HSE06+D3 predicts that PH$_{2}$F$_{3}$ (space group Cmcm, No. 63) (at p = 1.5 GPa) has an a-axis length of 5.578 Å, a unit cell dimension b of 7.618 Å, a lattice parameter c of 6.006 Å, a mass density of 2.342 g cm⁻³, a ⟨d$_{NN}$⟩ of 1.495 Å and a shortest H–X distance (X in the first shell) of 1.378 Å. DFT-r2SCAN gives CaPb2SnTe4 (space group P4/mmm) (-1.2% biaxial strain in the (001) plane) an a-axis length of 4.511 Å, a lattice parameter c of 13.02 Å, a mass density of 6.790 g cm⁻³, a ⟨d$_{NN}$⟩ of 3.190 Å, a shortest Ca–X distance (X in the first shell) of 3.190 Å and a maximum first-shell bond length around calcium of 3.263 Å. DFT-r2SCAN gives ordered Ge$_{0.5}$Si$_{2.5}$N$_{4}$ (space group F$\bar{4}$3m, No. 216) (uniaxially strained by +1.6% along [111]) an a-axis length of 7.842 Å, a mass density of 4.479 g cm⁻³, a ⟨d$_{NN}$⟩ of 1.838 Å, a shortest Ge–X distance (X in the first shell) of 1.849 Å, a maximum first-shell bond length around germanium of 1.869 Å and an average transverse strain of -0.144 %. r2SCAN+D3(BJ) gives InGaSe2 (space group R3m) an a-axis length of 3.883 Å, a lattice parameter c of 49.52 Å, a mass density of 5.277 g cm⁻³ and a ⟨d$_{NN}$⟩ of 2.539 Å.